Simulation summary

Within DFT-r2SCAN, Ba3TiTa4O15 [Pc] is found to have an atomic volume of 13.7 Å³ per atom.